First-principles data

1. adsorbate-free Si(001)-(2x1), band of the symmetric Ge-H stretch of GeH2 bonded to Ge (one mode per cell) at the reacting site after the step Ge2H6(g) → Ge2H5* + H* (at neighbouring atoms of two dimers in one row (bare Si and bare Si)), 2.4 nm² cell: r²SCAN+rVV10 (remark: the product may have lower forms) harmonic wavenumber 2139 cm-1, anharmonic wavenumber (Morse estimate) 2062 cm-1, harmonic wavenumber with D in place of H 1519 cm-1
2. α-cristobalite SiO2(101) surface with 4.9 single silanol groups per nm², band of the symmetric C-H stretch of CH3 bonded to N (4 modes per cell) at the reacting site after the step O-H* + HfCp(NMe2)3 → O-Hf(C5H5)(NMe2)2* + HNMe2, 1.6 nm² cell: r²SCAN+rVV10 (remark: such values missed their lab check in r2SCAN+rVV10; the product may have lower forms) harmonic wavenumber (intensity-weighted mean) 2950 cm-1, anharmonic wavenumber (Morse estimate) 2819 cm-1, harmonic wavenumber with D in place of H 2120 cm-1